DFT results

PET-OMat-S (machine-learned potential) gives intermetallic Mn₃Co₂Ni (Cmmm) a lowest optical phonon at the zone centre (negative if imaginary) of 130.4 cm⁻¹. DFT-PBE predicts that antifluorite Rb2S (Fm-3m) has a lowest optical phonon at the zone centre (negative if imaginary) of 80.14 cm⁻¹. DFT-PBEsol gives sinoite (N₂OSi₂) (-2% equibiaxial strain in (001)) a lowest optical phonon at the zone centre (negative if imaginary) of 195.3 cm⁻¹, a mean electronic relative permittivity of 3.428 and a long-wavelength refractive index (mean over directions) of 1.852. In experiments on unstrained N2OSi2 (sinoite, Cmc21), the refractive index is 1.74 (at 589 nm, least principal value). MACE-MPA-0 (machine-learned potential) predicts that the lanthanum palladium arsenide La₃Pd₃As₄ (I4̄3d) has a lowest optical phonon at the zone centre (negative if imaginary) of 26.23 cm⁻¹. DFT-PBE predicts that CuPt-ordered GaP₀.₅As₀.₅ (R3m) (+0.5% uniaxial strain parallel to [112̄0]) has a lowest optical phonon at the zone centre (negative if imaginary) of 69.08 cm⁻¹. SevenNet-l3i5 (machine-learned potential) gives intermetallic Ca₃Ru₂ (P4₁32) a lowest optical phonon at the zone centre (negative if imaginary) of -56.83 cm⁻¹. SevenNet-0 (machine-learned potential) predicts that intermetallic Mn₅FeSn₂ (Amm2) has a lowest optical phonon at the zone centre (negative if imaginary) of 58.68 cm⁻¹. PET-MAD-S 1.6 (machine-learned potential) gives CNa₆S (Pmmm) a lowest optical phonon at the zone centre (negative if imaginary) of -72.28 cm⁻¹.